Within transition-state theory on ωB97M-V//r²SCAN+rVV10, MoO2Cl2 adsorbed on a full inhibitor layer of acetylacetone (enol) (bound by Hacac → C5H7O2* + H*; 0.7 per nm²) on amorphous SiO2 with 4.1 OH per nm² (1.45 nm² cell) (remark: not checked against measurements; one patch of a glass that a learned potential made; the slab has a lower form; with estimated vibrations) is found to have an Arrhenius E_des for intact molecular desorption at 400 °C of 0.79 eV, a 250 °C rate constant for desorption as the intact molecule, as log10(k/s⁻¹) of 8.8, a 400 °C rate constant for desorption as the intact molecule, as log10(k/s⁻¹) of 10.5 and a 550 °C rate constant for desorption as the intact molecule, as log10(k/s⁻¹) of 11.6.

MoCl5 adsorbed on a full inhibitor layer of butyltrihydroxysilane (bound by Si(nBu)(OH)3 → SiC4H11O3* + ½ H2; 5.4 per nm²) on W(110) (clean surface) (simulation cell cross-section 1.48 nm²) was studied in transition-state theory on rev-vdW-DF2//r²SCAN+rVV10 (remark: not checked against measurements; each molecule is taken to wait as the bound ion; the adsorbed precursor is ionized, so this holds only at about one per cell; with estimated vibrations), where its Arrhenius E_des for intact molecular desorption at 400 °C equals 1.44 eV, its 250 °C rate constant for desorption as the intact molecule, as log10(k/s⁻¹) equals 3.0, its 400 °C rate constant for desorption as the intact molecule, as log10(k/s⁻¹) equals 6.1 and its 550 °C rate constant for desorption as the intact molecule, as log10(k/s⁻¹) equals 8.0.

MoO2Cl2 adsorbed on a full inhibitor layer of acetic acid (bound by AcOH + NH2* → C2H3O2* + NH3; 4.3 per nm²) on amorphous Si₃N₄ with 4.3 NH₂ and 4.3 NH per 100 Å² of surface (simulation cell cross-section 1.16 nm²) was studied in transition-state theory on ωB97M-V//r²SCAN+rVV10 (remark: not checked against measurements; one patch of a glass that a learned potential made; the slab has a lower form; with estimated vibrations), where its Arrhenius E_des for intact molecular desorption at 400 °C equals 1.08 eV, its 250 °C rate constant for desorption as the intact molecule, as log10(k/s⁻¹) equals 6.8, its 400 °C rate constant for desorption as the intact molecule, as log10(k/s⁻¹) equals 9.1 and its 550 °C rate constant for desorption as the intact molecule, as log10(k/s⁻¹) equals 10.6.

Within transition-state theory on r²SCAN+rVV10, bis(cyclopentadienyl)ruthenium adsorbed on a full inhibitor layer of trimethoxy(propyl)silane (bound by Si(nPr)(OMe)3 → SiC6H15O3* + ½ H2; 1.9 per nm²), less one molecule per cell, on bare Ru(0001) (1.57 nm² cell) (remark: not checked against measurements; it binds more strongly between the inhibitors; rates may be too high at low temperature; with estimated vibrations) is found to have an Arrhenius E_des for intact molecular desorption at 250 °C of 0.93 eV, a log10(ν_des / s⁻¹) for desorption of the intact molecule at 250 °C of 16.3, a 150 °C rate constant for desorption as the intact molecule, as log10(k/s⁻¹) of 5.2, a 250 °C rate constant for desorption as the intact molecule, as log10(k/s⁻¹) of 7.4 and a 350 °C rate constant for desorption as the intact molecule, as log10(k/s⁻¹) of 8.8.

HfCl4 adsorbed on a full inhibitor layer of bis(dimethylamino)dimethylsilane (bound by SiMe2(NMe2)2 + H* → SiC4H12N* + C2H7N; 1.8 per nm²) on amorphous Al2O3 with 7.2 OH per nm² (1.11 nm² cell) was studied in transition-state theory on r²SCAN+rVV10 (remark: not checked against measurements; one patch of a glass that a learned potential made; the slab has a lower form; with estimated vibrations), where its Arrhenius E_des for intact molecular desorption at 250 °C equals 1.37 eV, its log10(ν_des / s⁻¹) for desorption of the intact molecule at 250 °C equals 18.7, its 150 °C rate constant for desorption as the intact molecule, as log10(k/s⁻¹) equals 2.3, its 250 °C rate constant for desorption as the intact molecule, as log10(k/s⁻¹) equals 5.5 and its 350 °C rate constant for desorption as the intact molecule, as log10(k/s⁻¹) equals 7.6.

MoO2Cl2 adsorbed on a full inhibitor layer of (dimethylamino)trimethylsilane (bound by SiMe3(NMe2) → SiC3H9* + C2H6N*; 0.8 per nm²) on bare amorphous HfO2 (1.19 nm² cell) was studied in transition-state theory on HSE06-D3(BJ)//r²SCAN+rVV10 (remark: not checked against measurements; one patch of a glass that a learned potential made; with estimated vibrations), where its Arrhenius E_des for intact molecular desorption at 400 °C equals 1.63 eV, its 250 °C rate constant for desorption as the intact molecule, as log10(k/s⁻¹) equals 1.3, its 400 °C rate constant for desorption as the intact molecule, as log10(k/s⁻¹) equals 4.8 and its 550 °C rate constant for desorption as the intact molecule, as log10(k/s⁻¹) equals 7.0.